Computed values

DFT (r2SCAN) predicts that O vacancy with added F near the amorphous Al2O3/amorphous InGaZnO4 interface (d_int = 0.7 Å (in a-InGaZnO4, from interface #2)) (remark: one site in one model; a lower structure may be missing; not checked against measurements) has a F dissociation energy to interstitial F 6.3 Å into a-InGaZnO4, EF at the VBM of a-InGaZnO4 of 1.50 eV and a binding energy of F relative to interstitial F at 6.3 Å into the amorphous InGaZnO4, positive for bound, EF at the a-InGaZnO4 midgap of 2.27 eV.